1. an extra He atom in amorphous Ta4N5, mean over cells, without zero-point energy: RPBE on rescaled r2SCAN geometries (remark: not checked against measurements; a cell of the glass isn't fully settled; a learned potential made the glass) minimum solution energy per He atom, referenced to gaseous He 0.88 eV
2. an extra N atom in amorphous TiSi, in one cell, at the most stable site, with nearby atoms Si 1.86, Ti 2.00, Ti 2.09, Ti 2.14, Ti 2.17, Ti 2.45 Å away, without zero-point energy: PBEsol on rescaled r2SCAN geometries (remark: not checked against measurements; a learned potential made the glass) solution energy E_s per dissolved atom at the energetically preferred site, from N2 gas -2.18 eV
3. an extra Cl atom in amorphous Ta50Si20N30, in one cell, at the most stable site, with nearby atoms Ta 2.48, Ta 2.48, Ta 2.55, N 2.75, N 2.78, N 2.81, Ta 2.89, Ta 3.04 Å away, without zero-point energy: PBEsol on rescaled r2SCAN geometries (remark: not checked against measurements; a site's energy may be too low, if the glass itself settled; a most stable site has a host atom moved to another place, and a lower one may have been missed; a learned potential made the glass) solution energy E_s per dissolved atom at the energetically preferred site, from Cl2 gas -0.13 eV
4. one additional F atom incorporated in an amorphous Ta2N matrix, in one cell, at the most stable site, with nearby atoms Ta 2.07, Ta 2.09, Ta 2.51 Å away, without zero-point energy: PBEsol on rescaled r2SCAN geometries (remark: not checked against measurements; a site's energy may be too low, if the glass itself settled; a most stable site has a host atom moved to another place, and a lower one may have been missed; a learned potential made the glass) solution energy E_s per dissolved atom at the energetically preferred site, from F2 gas -3.28 eV
5. one additional He atom incorporated in an amorphous WSi2 matrix, in one cell, at the most stable site, with nearby atoms Si 2.50, Si 2.50, Si 2.58, Si 2.59, Si 2.61, Si 2.62, Si 2.62, W 2.94, W 2.95, W 3.32, W 3.32, W 3.52 Å away, without zero-point energy: PBEsol on rescaled r2SCAN geometries (remark: not checked against measurements; a learned potential made the glass) minimum solution energy per He atom, referenced to gaseous He 1.18 eV
6. one additional Br atom incorporated in an amorphous Ru50Ta50 matrix, in one cell, at the most stable site, with nearby atoms Ru 2.43, Ru 2.56, Ta 2.57, Ru 2.58, Ta 2.72, Ta 2.73 Å away, without zero-point energy: PBEsol on rescaled r2SCAN geometries (remark: not checked against measurements; a site's energy may be too low, if the glass itself settled; a learned potential made the glass) solution energy E_s per dissolved atom at the energetically preferred site, from Br2 gas 1.12 eV
7. one additional He atom incorporated in an amorphous TaN matrix, in one cell, at the most stable site, with nearby atoms N 2.36, N 2.40, N 2.48, N 2.53, N 2.57, N 2.63, Ta 2.81, Ta 2.81, Ta 2.89, Ta 3.00, Ta 3.08, Ta 3.13, Ta 3.22, Ta 3.36, Ta 3.36, Ta 3.37 Å away, without zero-point energy: PBEsol on rescaled r2SCAN geometries (remark: not checked against measurements; a learned potential made the glass) minimum solution energy per He atom, referenced to gaseous He 0.55 eV
8. an extra O atom in amorphous Ti35Si22N43, in one cell, at the most stable site, with nearby atoms Si 1.67, Si 1.70, Ti 2.27 Å away, without zero-point energy: r2SCAN (remark: not checked against measurements; a site's energy may be too low, if the glass itself settled; a cell of the glass isn't fully settled; a most stable site has a host atom moved to another place, and a lower one may have been missed; a learned potential made the glass) solution energy per atom at the energetically most favourable site, relative to spin-triplet O2(g) -5.13 eV
9. an extra Ar atom in amorphous Ta2N, in one cell, at the most stable site, with nearby atoms N 2.71, N 2.72, Ta 2.74, N 2.81, Ta 2.82, Ta 2.86, N 2.92, N 2.97, Ta 3.17, Ta 3.30, Ta 3.38, Ta 3.47 Å away, without zero-point energy: r2SCAN (remark: not checked against measurements; the glass itself settled at a site, which makes this unsure; a learned potential made the glass) minimum solution energy per Ar atom, referenced to gaseous Ar 3.61 eV
10. one additional O atom incorporated in an amorphous Ta36Si14N50 matrix, in one cell, at the most stable site, with nearby atoms Ta 2.09, Ta 2.23, Ta 2.26, Ta 2.42 Å away, without zero-point energy: PBEsol on rescaled r2SCAN geometries (remark: not checked against measurements; a cell of the glass isn't fully settled; a most stable site has a host atom moved to another place, and a lower one may have been missed; a learned potential made the glass) solution energy per atom at the energetically most favourable site, relative to spin-triplet O2(g) -4.17 eV
11. an extra O atom in amorphous Ta39Al14N47, mean over cells, without zero-point energy: RPBE on rescaled r2SCAN geometries (remark: not checked against measurements; a most stable site has a host atom moved to another place, and a lower one may have been missed; the glass itself settled at a site, which makes this unsure; a learned potential made the glass) solution energy per atom at the energetically most favourable site, relative to spin-triplet O2(g) -3.98 eV
12. an extra O atom in amorphous TaB2, mean over cells, without zero-point energy: r2SCAN (remark: not checked against measurements; a most stable site has a host atom moved to another place, and a lower one may have been missed; a learned potential made the glass) solution energy per atom at the energetically most favourable site, relative to spin-triplet O2(g) -2.47 eV